DFT results

Compound & Space group & Method & Remark & Energy of mixing from Ba2ZnBi2 and Ba2ZnSb2 in the Cmc21 structure [meV/atom] \\
\hline
Ba$_2$ZnBiSb & No. 36 & vdW-DF-cx & doubtful: it includes the strain energy of another functional's geometry & -1.290 \\